{"compound": "the reaction BHCl2* → BHCl* + Cl* on Cu(111)", "method": "rev-vdW-DF2", "remark": "this method missed its lab check", "activation barrier from the adsorbed reactant [eV]": 0.22, "energy of the transition state relative to the gas-phase reactant [eV]": -0.45}
{"compound": "reaction TiCpCl* → TiCl* + (Cp)* on Si-terminated TiSi(210) (axes b < c < a)", "method": "optB88-vdW//rev-vdW-DF2", "remark": "the same calculation in rev-vdW-DF2 missed its lab check; DFT didn't follow the whole path", "activation barrier from the adsorbed reactant [eV]": 1.64}
{"compound": "MoOI3* → MoOI2* + I* on Mo(110)", "method": "RPBE//rev-vdW-DF2", "remark": "the barrier may be too low, as DFT didn't follow the whole path", "activation barrier from the adsorbed reactant [eV]": 0.15}
{"compound": "the reaction BH* → B* + H* on Ru(10-11)", "method": "r2SCAN+rVV10//rev-vdW-DF2", "remark": "the same calculation in rev-vdW-DF2 missed its lab check", "activation barrier from the adsorbed reactant [eV]": 0.00}